Compound	Space group	System	Theory	Result	experimental value
PdPtSb₂Se₂	P2₁, monoclinic	-	r²SCAN+rVV10	formation energy -0.45 eV/atom	-
GaO₃Tl	Pna2₁, orthorhombic	-	HSE06	total magnetic moment per atom 0.00 μ_B/atom	-
trisilver phosphate (Ag₃PO₄)	P-43m, cubic	-	r2SCAN	mass per unit volume 6.08 g/cc; cohesion energy 4.11 eV/atom	Ag3PO4 (P-43n): density 6.37 g/cm³
FKO₃Te	P2₁/c, monoclinic	-	derived from HSE06, and from the study of self-trapping (r²SCAN+rVV10, with the carrier's self-interaction removed), with any spin-orbit correction	computed energy gap, corrected for any spin-orbit coupling, minus the depth of the self-trapped hole (STH) state measured from the VBM 1.76 eV	-
B₂Mg₃N₄	P2/c, monoclinic	magnesium-site lithium (Li_Mg)	the study of a defect (r²SCAN, against HSE06's band edges, with one trapped carrier's self-interaction removed)	dopant defect formation energy with EF at the centre of the gap 1.46 eV	-
Li2Mo3Se3S	P1	-	r²SCAN+rVV10	bulk modulus K 65 GPa	-
CsRbSb₃Se₃Tc₃W₃	P2₁/m, monoclinic	-	r²SCAN+rVV10	formation energy -0.40 eV/atom	-
Na₂Se₃Sn	Cmc2₁, orthorhombic	-	r²SCAN+rVV10	formation energy -0.89 eV/atom	-